Compound	Space group	System	Theory	Remark	Result
alpha-aluminium oxide	No. 167	gallium-on-aluminum substitution complexed with a missing aluminum atom (Ga_Al–v_Al), charge -1, spin 1, about C1 symmetry, nucleus: O with 3 Al at 1.87 to 1.99 Å, with the most spin	DFT-HSE06	-	isotropic part of the ¹⁷O hyperfine tensor -26.7 MHz; anisotropic part b of the ¹⁷O hyperfine interaction (A∥ = a_iso + 2b) -62.2 MHz; nuclear quadrupole coupling constant of ¹⁷O -13.1 MHz; EFG asymmetry parameter η 0.21; atomic spin population (Voronoi partitioning) 0.804 electrons; s-projected spin magnetization within the atom's PAW sphere 0.013 electrons
gaseous Co(SiCl3)(CO)	-	name: carbonyl(trichlorosilyl)cobalt	ωB97M-V//ωB97X-D3(BJ)	not checked against measurements; unsure, as CCSD(T) disagrees; spin-contaminated	electron affinity (vertical) 1.57 eV
reactant complex of the gas-phase abstraction Ru(EtCp)2 + F → Ru(cyclo[C(CHCH3)CHCHCHCH])(EtCp) + HF	-	doublet	ωB97X-D3(BJ)	-	scissile C–H bond distance 1.10 Å; Mayer bond order for the carbon–hydrogen bond that undergoes cleavage in the reaction 0.92; F–H distance (bond formed in the reaction) 2.34 Å; F-H Mayer bond order (bond formed by the reaction) 0.00
a-HfO₂/a-InGa₃Zn₂O₈ stack	-	O atom (bonded to 3 Hf at 2.09 to 2.34 Å and 1 In at 2.38 Å; 2.5 Å from the defect's centre; 0.5 Å into the amorphous HfO2 from the interface) at an O vacancy (charge +2; 2.0 Å into the amorphous HfO2 from the interface) in a stack	r2SCAN ΔSCF on HSE06 geometries	atoms' shifts narrowly missed their lab check; one small model of the interface	oxygen 1s binding energy minus its average over the interior of the amorphous HfO₂ lacking the defect 1.37 eV
Rh(CH₂CHCH₂)(CO)₂ + PH₃ → RhH(CH₂CHCH₂)(PH₂)(CO)₂ (gas phase, oxidative addition)	-	-	CCSD(T)//ωB97X-D3(BJ)	the same calculation in ωB97M-V missed its lab check on activation energies; part of the path wasn't followed, so the barrier may be higher; its basis overbinds saddles with such heavy atoms, so the barrier is probably too low	Δ‡H at 298 K referenced to the separated reactants (singlet reaction path) 34.9 kJ mol⁻¹
gaseous Mg(O2CH)	-	name: (formato)magnesium	binary-encounter-Bethe (BEB) theory on G0W0 levels//ωB97X-D3(BJ)	not checked against measurements	rate coefficient for ionization by electron impact (Maxwell–Boltzmann distribution, k_BT_e = 2 eV) 7.1e-16 m³/s; rate coefficient for ionization by electron impact (Maxwell–Boltzmann distribution, k_BT_e = 3 eV) 3.5e-15 m³/s; rate coefficient for ionization by electron impact (Maxwell–Boltzmann distribution, k_BT_e = 5 eV) 1.6e-14 m³/s; rate coefficient for ionization by electron impact (Maxwell–Boltzmann distribution, k_BT_e = 10 eV) 6.4e-14 m³/s
zinc(II) oxide (ZnO)	-	carbon-on-oxygen substitution (C_O), net spin 0 μB at charge +6 and 1 μB at charge +5, in a metastable form at charge +6	DFT-HSE06	one charge is never the lowest (negative U); an unsure charge correction	ε(+5/+6) − E_v 0.88 eV; E_c − ε(+5/+6) 1.66 eV
amorphous In₂O₃ (a-In₂O₃)	-	O atom (bonded to 4 In; 3.01 Å from the defect) at an O vacancy (charge 0; the missing O was bonded to 4 In; nearest metals In at 1.8 Å, In at 1.9 Å, In at 2.2 Å, In at 2.9 Å and In at 3.5 Å)	DFT-r2SCAN	not checked against measurements; a learned potential made the glass; it may ionize in a larger cell; with the core hole its sign may differ	initial-state chemical shift of the O 1s binding energy from its mean in the defect-free film -0.26 eV; initial-state ΔBE(O 1s) vs. the same atom without the defect -0.08 eV
[WOCl(OH)₄]²⁻ dianion in the aqueous phase	-	octahedral, doublet	B3LYP-D4/C-PCM with 12 explicit outer waters	-	average W–Cl bond length 2.620 Å; average tungsten–oxo bond length 1.758 Å; average W–OH bond length 2.032 Å; number of H-bonds donated to outer-shell waters 3; number of H-bonds accepted from outer-shell waters 9
otherwise clean InSb(110)	-	reaction C2H5* + H* → C2H6(g) (recombinative desorption) at two top atoms that face each other across a trough (In-C2H5 and Sb-H), 1.80 nm² cell	r2SCAN+rVV10	not checked against measurements	ΔE_rxn (separated products) -1.05 eV; reaction energy with products still adsorbed -1.32 eV; desorption energy of the gaseous product 0.26 eV
surface step CHCHC* → CHC* + CH* on aluminum/copper-terminated θ-CuAl₂(101)	-	-	r2SCAN+rVV10//rev-vdW-DF2	not checked against measurements	reaction energy E_rxn, non-interacting separate adsorbates 0.88 eV
a-Ga-Zn-O (cation ratio Ga:Zn = 5:1)	-	H atom (neighbours Ga at 1.63 Å (which has 4 O), Ga at 1.81 Å (4 O); nearest O at 2.31 and 2.47 Å) at an O vacancy with one H 2.1 Å away (charge -1; as H on metal; the missing O was bonded to 3 Ga; the metals nearest to the vacant site are Ga at 1.5 Å, Ga at 1.7 Å, Ga at 2.5 Å, Ga at 3.5 Å and Zn at 3.5 Å)	HSE06 on r2SCAN geometries	such values missed their lab check, which had only other elements; a learned potential made the glass; metals trap two of the electrons	²H C_Q 0.074 MHz; EFG asymmetry parameter η 0.35